Task: estimate the Boltzmann equation in r²SCAN+U+rVV10 result for Bi₃GdO₄Cl₄ in P4mm, #99 (temperature: 300) (remark: without scattering by spins).
Answer: average lattice thermal conductivity at 300 K from the Boltzmann transport equation with r2SCAN+U 3.31 W/mK, phonon thermal conductivity at 300 K in the direction of poorest heat conduction, from r2SCAN+U with van der Waals interactions 0.91 W/mK and lattice thermal conductivity anisotropy κ_max/κ_min at 300 K (r2SCAN+U, BTE) 4.97

Task: estimate the Boltzmann equation in r²SCAN+U result for PdV2O6 in P-1 (temperature: 300).
Answer: average lattice thermal conductivity at 300 K from the Boltzmann transport equation with r2SCAN+U 7.98 W/mK, lowest directional κL at 300 K (r²SCAN+U) 5.08 W/mK, κL,max/κL,min (r2SCAN+U, 300 K) 2.09, mean relative phonon linewidth at 300 K (r2SCAN+U) 1.9 % and κC/(κP + κC) at T = 300 K (r2SCAN+U phonon BTE) 4.46 %